Calculated properties

Calculations on a surface Hf atom (bonded to 6 O, and to Xe of the adsorbate; 1.9 Å below the adsorbate-free surface's top heavy atom) beside reacted XeF2 (split into Xe (on Hf) and 2 × F (on Hf)) on hydroxyl-covered monoclinic HfO<sub>2</sub>(-111) with OH densities of 2.3 nm⁻² (terminal) and 2.3 nm⁻² (bridging) (0.76 nm⁻² coverage) with r2SCAN ΔSCF on r2SCAN+rVV10 geometries (remark: its lab check passed, but had no case like this; other products may be lower; less sure for a transition metal in a compound) yield an E<sub>B</sub>(Hf 4f7/2) − E<sub>B</sub>(substrate Hf 4f7/2) of 0.06 eV, a Hf 4f7/2 BE shift from the substrate line (initial-state part only) of -0.02 eV and a ΔBE_final(Hf 4f7/2) vs. substrate peak of 0.08 eV.